At the DFT (r2SCAN) level, YLuAsBi in R3m shows a mean density of states in a window of roughly ±0.2 eV centred on E_F of 0.139 states/eV per atom.

According to MACE-MPA-0 (machine-learned potential), SnSiO4 in P21 has a volume per atom of 15.7 Å^3/atom.

According to TPSS, Cs2ClBr in R-3m has a volume per atom of 48.0 Å^3/atom.

At the PBE+D3(BJ) level, TaWS2Te2 in P-6m2 shows a formation enthalpy of -0.62 eV atom⁻¹.

At the DFT (LDA) level, LuPt4P2 in P42/mnm (remark: doubtful: it includes the strain energy of another functional's geometry) shows a formation enthalpy of -0.78 eV atom⁻¹.

At the PW91 level, NiFe in R-3m (remark: doubtful: it includes the strain energy of another functional's geometry) shows a total energy with respect to the P4/mmm structure of 73.83 meV/atom.

At the DFT-PBE level, TaWMo in Fmm2 shows a volume per atom of 16.6 Å^3/atom.

At the GFN1-xTB (tight binding) level, GeSi5 in P3m1 (+1% [0001] uniaxial strain) shows an electron effective mass of 0.32 m_e.

At the PET-OMat-S (machine-learned potential) level, BaCuGaP2 in I-4m2 shows a formation enthalpy of -0.58 eV atom⁻¹.

According to RPBE, GaAlNAs in P3m1 (-1.2% [11-20] uniaxial strain) has a mean density of states in a window of roughly ±0.2 eV centred on E_F of 0.099 states/eV per atom.

At the DFT (LDA) level, LaGdB8C4 in I4/mmm shows a formation enthalpy of 0.03 eV atom⁻¹.

According to DFT-PBEsol, Ca3Cu2O4Cl2 in I4/mmm (+1% (001) biaxial strain) (remark: doubtful) has a mean density of states in a window of roughly ±0.4 eV centred on E_F of 0.155 states/eV per atom.